First-principles data

| Crystal | Space group | System | Functional | Remark | Isotropic ¹³⁹La hyperfine coupling a [MHz] | Axial ¹³⁹La hyperfine coupling b (A∥ = a + 2b) [MHz] |
|---|---|---|---|---|---|---|
| hexagonal La2O3 | P-3m1 | Ge on La's site next to interstitial H, charge +1, spin 1/2, about Cs symmetry, nucleus: La with 7 O at 2.34 to 2.66 Å, 3.45 Å from the atom with the most spin | PBEsol on HSE06 geometries | this charge is never the stable one; the isotropic part lacks core polarization | 20.1 | 0.55 |